Simulation summary

According to r2SCAN+rVV10, the Al_Hf defect in hafnium trisulphide (space group P2_1/m) (on 1 of 8 sublattice sites) has a substitution energy E_sub of 3.97 eV.
According to r2SCAN+SOC, the V_C^0 defect (site 2 of 2) in Ti3Nb2HfC6 (space group C2/m) (cell size N_atoms = 36) has a mean density of states in a window of roughly ±0.4 eV centred on EF of 0.249 states/eV per atom.
At the DFT (LDA) level, the V_O^0 defect (site 1 of 8) in Zn7CdO8 (space group P3m1) (48-atom host supercell, chemical potentials taken from the elemental phases) (remark: doubtful: it includes the strain energy of another functional's geometry) shows a ΔEf of 4.98 eV.
At the TASK level, the (100) surface of YBiSe (space group P4/nmm) (6.3 Å film) shows a work function Φ of 4.23 eV.
At the DFT-PBEsol level, the P_In^0 defect (site 4 of 4) in In8P5As2Sb (space group Amm2) (32-atom host supercell, chemical potentials taken from the elemental phases) (remark: doubtful) shows a ΔEf of 1.89 eV.
According to DFT-PBEsol, Sn3Si5Ge8 (space group R3m) (remark: doubtful: it relaxed to a cell whose proportions differ from the given one's by over 8%) has a mean density of states in a window of roughly ±0.4 eV centred on EF of 0.088 states/eV per atom.
According to DFT-r2SCAN, the Hg_B defect (site 1 of 2) in Al3InB2As6 (space group P1) (on 1 of 4 sublattice sites) has a cell parameter a of 4.005 Å, a b of 6.839 Å, a unit-cell edge length c of 10.47 Å, a mean distance between the dopant and its 4 nearest neighbours of 2.652 Å and a relative change in mean atomic volume of 5.983 %.
According to DFT-HSE06, the Al_Ga defect (next to 2 As and 2 Se) in Ga3AgAs2Se2 (space group P-4m2) (on 1 of 12 sublattice sites) (remark: doubtful: it includes the strain energy of another functional's geometry) has a substitution energy E_sub of -0.54 eV.